rev-vdW-DF2//r2SCAN+rVV10 gives the reaction Al(C2H5)3* → Al vacancy + Al(C2H5)3(g) at a top Al atom (originally bonded to 5 F) on amorphous AlF3 (1.39 nm² cell) (remark: not checked against measurements; a state may be metastable; one site of one small amorphous model) a ΔE_des of the etch product of 1.79 eV. RPBE//r2SCAN+rVV10 predicts that the reaction Hf(OCH3)3* + F* → Hf vacancy + HfF(OCH3)3(g) at a top Hf atom (originally bonded to 5 F and 1 O) on amorphous HfO2 with 6.7 F per nm² (1.19 nm² cell) (remark: not checked against measurements; one patch of a glass that a learned potential made; the surface is metastable, as it has a lower form) has a ΔE_des of the etch product of 2.03 eV. rev-vdW-DF2//r2SCAN+rVV10 predicts that the reaction AlCl3(NH3)* + 3 H* (on O) → Al vacancy holding 3 H + AlCl3(NH3)(g) at a top Al atom (originally bonded to 3 O) on clean amorphous Al2O3 surface (1.11 nm² cell) (remark: not checked against measurements; a state may be metastable; one patch of a glass that a learned potential made) has a ΔE_des of the etch product of 2.39 eV. ωB97M-V//r2SCAN+rVV10 gives the reaction Zr(NH3)* + 4 F* → Zr vacancy + ZrF4(NH3)(g) at a top Zr atom (originally bonded to 6 F) on β-ZrF4(100) (1.54 nm² cell) (remark: not checked against measurements) a ΔE_des of the etch product of 4.03 eV.